First-principles data

Task: estimate the r2SCAN+U result for Rb3PuO4 (P2/c).
Answer: average net Bader charge per Rb atom 0.83 e, average net Bader charge per Pu atom 2.51 e and average net Bader charge per O atom -1.25 e

Task: estimate the r2SCAN+rVV10 result for Rb2BeHfSe4 (Fddd).
Answer: average net Bader charge per Rb atom 0.83 e, average net Bader charge per Be atom 1.61 e, average net Bader charge per Hf atom 1.90 e and average net Bader charge per Se atom -1.30 e

Q: What does r2SCAN meta-GGA give for monoclinic Ti8NbBi2 (C2/m)?
A: The average net Bader charge per Ti atom is 0.44 e, the average net Bader charge per Nb atom is -0.72 e and the average net Bader charge per Bi atom is -1.39 e.

Task: estimate the r2SCAN meta-GGA result for orthorhombic La2Co2SnC (Immm).
Answer: average net Bader charge per La atom 1.46 e, average net Bader charge per Co atom -0.41 e, average net Bader charge per Sn atom -0.77 e and average net Bader charge per C atom -1.33 e

Task: estimate the r2SCAN+rVV10 result for monoclinic RbCoCrTe3 (P21/m).
Answer: average net Bader charge per Rb atom 0.78 e, average net Bader charge per Co atom 0.37 e, average net Bader charge per Cr atom 1.02 e and average net Bader charge per Te atom -0.72 e

Task: estimate the r2SCAN+U result for monoclinic CsRb2NpBr6 (P21/c).
Answer: average net Bader charge per Cs atom 0.86 e, average net Bader charge per Rb atom 0.87 e, average net Bader charge per Np atom 2.00 e and average net Bader charge per Br atom -0.77 e

Q: What does r2SCAN+U give for monoclinic CuAu2F12 (C2/c)?
A: The average net Bader charge per Cu atom is 1.52 e, the average net Bader charge per Au atom is 2.21 e and the average net Bader charge per F atom is -0.49 e.

Task: estimate the r2SCAN+rVV10 result for luzonite-type In3GaAs4 (P-43m).
Answer: average net Bader charge per In atom 0.83 e, average net Bader charge per Ga atom 0.78 e and average net Bader charge per As atom -0.82 e

Task: estimate the r2SCAN meta-GGA result for rhombohedral Sc8PSe3S3 (R-3m).
Answer: average net Bader charge per Sc atom 1.49 e, average net Bader charge per P atom -1.99 e, average net Bader charge per Se atom -1.54 e and average net Bader charge per S atom -1.78 e

Task: estimate the r2SCAN meta-GGA result for trigonal ScMgRh2Ga2 (P-3m1).
Answer: average net Bader charge per Sc atom 1.54 e, average net Bader charge per Mg atom 1.59 e, average net Bader charge per Rh atom -1.45 e and average net Bader charge per Ga atom -0.12 e

Q: What does r2SCAN+U give for KNpSnCl6 (P-31c)?
A: The average net Bader charge per K atom is 0.89 e, the average net Bader charge per Np atom is 2.11 e, the average net Bader charge per Sn atom is 1.37 e and the average net Bader charge per Cl atom is -0.73 e.

Q: What does r2SCAN meta-GGA give for hexagonal TaNbCAs (P63mc)?
A: The average net Bader charge per Ta atom is 1.64 e, the average net Bader charge per Nb atom is 1.47 e, the average net Bader charge per C atom is -1.94 e and the average net Bader charge per As atom is -1.17 e.